First-principles data

[r2SCAN+rVV10//rev-vdW-DF2] MoF5(g) + 13/12 Si3H8(g) → MoSi2(s) + 5/4 SiF4(g) + 13/3 H2(g) (remark: this method missed its lab check, putting depositions too far uphill): ZPE-uncorrected reaction energy (electronic energies only) = -8.11 eV, ΔG_rxn (200 °C, each gas at 1 bar) = -9.51 eV, ΔG_rxn (300 °C, each gas at 1 bar) = -9.77 eV, ΔG_rxn (400 °C, each gas at 1 bar) = -10.03 eV
[rev-vdW-DF2] reaction IrCl(CO)3(g) + Al(CH3)3(g) + 1/2 H2(g) → Ir(s) + Al(CH3)2Cl(g) + 3 CO(g) + CH4(g) (remark: this method missed its lab check, putting depositions too far uphill): ZPE-uncorrected reaction energy (electronic energies only) = 0.07 eV, ΔG_rxn (200 °C, each gas at 1 bar) = -1.56 eV, ΔG_rxn (300 °C, each gas at 1 bar) = -1.88 eV, ΔG_rxn (400 °C, each gas at 1 bar) = -2.20 eV
[r2SCAN+rVV10//rev-vdW-DF2] reaction MoOCl4(g) + 4 Zn(C2H5)2(g) → Mo(s) + 4 Zn(C2H5)Cl(g) + 7/2 C2H4(g) + CO(g) + 3 H2(g) (remark: this method missed its lab check, putting depositions too far uphill): ZPE-uncorrected reaction energy (electronic energies only) = 2.17 eV, ΔG_rxn (200 °C, each gas at 1 bar) = -2.85 eV, ΔG_rxn (300 °C, each gas at 1 bar) = -3.73 eV, ΔG_rxn (400 °C, each gas at 1 bar) = -4.61 eV
[RPBE//rev-vdW-DF2] overall reaction Ru(CH2CHCHCH2)(CO)3(g) + (3/4) CH3CH2OH(g) → Ru(s) + (1/4) CH2CHCHCH2(g) + (3/4) CH3CHO(g) + 3 CH2CO(g) (remark: this method missed its lab check, putting depositions too far uphill): ZPE-uncorrected reaction energy (electronic energies only) = 2.92 eV, ΔG_rxn (200 °C, each gas at 1 bar) = 0.86 eV, ΔG_rxn (300 °C, each gas at 1 bar) = 0.48 eV, ΔG_rxn (400 °C, each gas at 1 bar) = 0.12 eV
[optB88-vdW//rev-vdW-DF2] reaction Ni(dmap)2(g) + 2/3 Si3H8(g) → NiSi2(s) + 2 CH3N(CH3)CH2C(CH3)O(g) + 11/3 H2(g), dmap: 1-dimethylamino-2-propoxide (remark: this method missed its lab check, putting depositions too far uphill): ZPE-uncorrected reaction energy (electronic energies only) = -0.12 eV, ΔG_rxn (200 °C, each gas at 1 bar) = -3.33 eV, ΔG_rxn (300 °C, each gas at 1 bar) = -3.90 eV, ΔG_rxn (400 °C, each gas at 1 bar) = -4.48 eV
[RPBE//rev-vdW-DF2] reaction Nb(CH3O)5(g) + 2 SiH4(g) → NbSi2(s) + 5 CO(g) + 23/2 H2(g) (remark: this method missed its lab check, putting depositions too far uphill): ZPE-uncorrected reaction energy (electronic energies only) = 8.23 eV, ΔG_rxn (200 °C, each gas at 1 bar) = -1.81 eV, ΔG_rxn (300 °C, each gas at 1 bar) = -3.50 eV, ΔG_rxn (400 °C, each gas at 1 bar) = -5.20 eV
[RPBE//rev-vdW-DF2] gas-to-solid reaction forming one PtSi(s) from Pt(PF3)4(g) and 1/3 Si3H8(g), with 4 PF3(g) and 4/3 H2(g) as by-products (remark: this method missed its lab check, putting depositions too far uphill): ZPE-uncorrected reaction energy (electronic energies only) = 0.14 eV, ΔG_rxn (200 °C, each gas at 1 bar) = -2.89 eV, ΔG_rxn (300 °C, each gas at 1 bar) = -3.46 eV, ΔG_rxn (400 °C, each gas at 1 bar) = -4.02 eV
[r2SCAN+rVV10//rev-vdW-DF2] reaction 8/3 WSi2(s) + W(CO)6(g) → 3 SiO2(s) + 7/3 SiC(s) + 11/3 WC(s) (remark: this method missed its lab check, putting depositions too far uphill): ZPE-uncorrected reaction energy (electronic energies only) = -19.29 eV, ΔG_rxn (200 °C, each gas at 1 bar) = -17.21 eV, ΔG_rxn (300 °C, each gas at 1 bar) = -16.78 eV, ΔG_rxn (400 °C, each gas at 1 bar) = -16.34 eV
[rev-vdW-DF2] reaction 7 TiSi(s) + SiH3N(CH3)2(g) → 4 TiSi2(s) + 2 TiC(s) + TiN(s) + 9/2 H2(g) (remark: not checked against measurements): ZPE-uncorrected reaction energy (electronic energies only) = -2.38 eV, ΔG_rxn (200 °C, each gas at 1 bar) = -4.92 eV, ΔG_rxn (300 °C, each gas at 1 bar) = -5.29 eV, ΔG_rxn (400 °C, each gas at 1 bar) = -5.67 eV
[optB88-vdW//rev-vdW-DF2] reaction Co(CH2CHCH2)(CO)3(g) + Al(CH3)3(g) → CoAl(s) + 3 C2H2(g) + 3 CO(g) + 4 H2(g) (remark: this method missed its lab check, putting depositions too far uphill): ZPE-uncorrected reaction energy (electronic energies only) = 9.40 eV, ΔG_rxn (200 °C, each gas at 1 bar) = 3.48 eV, ΔG_rxn (300 °C, each gas at 1 bar) = 2.47 eV, ΔG_rxn (400 °C, each gas at 1 bar) = 1.45 eV
[RPBE//rev-vdW-DF2] reaction Zn(C2H5)2(g) + 1/2 [RhCl(CO)2]2(g) → Rh(s) + Zn(C2H5)Cl(g) + 1/2 C2H4(g) + 1/2 C2H6(g) + 2 CO(g) (remark: this method missed its lab check, putting depositions too far uphill): ZPE-uncorrected reaction energy (electronic energies only) = 0.66 eV, ΔG_rxn (200 °C, each gas at 1 bar) = -1.14 eV, ΔG_rxn (300 °C, each gas at 1 bar) = -1.49 eV, ΔG_rxn (400 °C, each gas at 1 bar) = -1.83 eV
[r2SCAN+rVV10//rev-vdW-DF2] reaction 5 Al(C2H5)3(g) + TiI4(g) → TiAl(s) + 4 Al(C2H5)2I(g) + 7 C2H2(g) + 21/2 H2(g) (remark: this method missed its lab check, putting depositions too far uphill): ZPE-uncorrected reaction energy (electronic energies only) = 22.21 eV, ΔG_rxn (200 °C, each gas at 1 bar) = 9.98 eV, ΔG_rxn (300 °C, each gas at 1 bar) = 7.96 eV, ΔG_rxn (400 °C, each gas at 1 bar) = 5.91 eV
[r2SCAN+rVV10//rev-vdW-DF2] the reaction 1/2 [RhCl(CO)2]2(g) + 1/2 [AlCl3]2(g) + 2 H2(g) → RhAl(s) + 2 CO(g) + 4 HCl(g) (remark: this method missed its lab check, putting depositions too far uphill): ZPE-uncorrected reaction energy (electronic energies only) = 3.28 eV, ΔG_rxn (200 °C, each gas at 1 bar) = 1.11 eV, ΔG_rxn (300 °C, each gas at 1 bar) = 0.69 eV, ΔG_rxn (400 °C, each gas at 1 bar) = 0.27 eV
[optB88-vdW//rev-vdW-DF2] reaction Ni(EtCp)2(g) + 6 Al(CH3)2Cl(g) → NiAl3(s) + 3 Al(CH3)Cl2(g) + 23/7 cyclo[C(CHCH3)CHCHCHCH](g) + 131/14 H2(g) (remark: this method missed its lab check, putting depositions too far uphill): ZPE-uncorrected reaction energy (electronic energies only) = 5.30 eV, ΔG_rxn (200 °C, each gas at 1 bar) = -0.14 eV, ΔG_rxn (300 °C, each gas at 1 bar) = -0.95 eV, ΔG_rxn (400 °C, each gas at 1 bar) = -1.79 eV
[RPBE//rev-vdW-DF2] reaction 9 CoSi2(s) + CoCp(CO)2(g) → 10 CoSi(s) + SiO2(s) + 7 SiC(s) + 5/2 H2(g) (remark: this method missed its lab check, putting depositions too far uphill): ZPE-uncorrected reaction energy (electronic energies only) = -6.83 eV, ΔG_rxn (200 °C, each gas at 1 bar) = -7.10 eV, ΔG_rxn (300 °C, each gas at 1 bar) = -7.07 eV, ΔG_rxn (400 °C, each gas at 1 bar) = -7.01 eV
[r2SCAN+rVV10//rev-vdW-DF2] the reaction Co(EtCp)2(g) + SiHCl3(g) → CoSi(s) + 2 cyclo[C(CHCH3)CHCHCHCH](g) + 3 HCl(g) (remark: this method missed its lab check, putting depositions too far uphill): ZPE-uncorrected reaction energy (electronic energies only) = 3.72 eV, ΔG_rxn (200 °C, each gas at 1 bar) = 1.31 eV, ΔG_rxn (300 °C, each gas at 1 bar) = 0.87 eV, ΔG_rxn (400 °C, each gas at 1 bar) = 0.43 eV